We ran r2SCAN on URh2Sn (space group I4/mmm) and found that its magnetization M is 0.66 μB per atom.
When AuTlBr$_3$ (space group Cmc2$_1$) is calculated with HSE06+D3, the magnetization M is 0.00 μB per atom.
We ran r2SCAN on a neutral Se vacancy in Ga$_2$BiSe$_4$ (space group P4/nnc) (Se-rich) and found that its formation energy is 2.57 eV.
When AlCo$_4$Zr(111) surface (space group F-43m) is calculated with r2SCAN, the adsorption energy E$_{ads}$ of F at the r2SCAN level is -1.646 eV.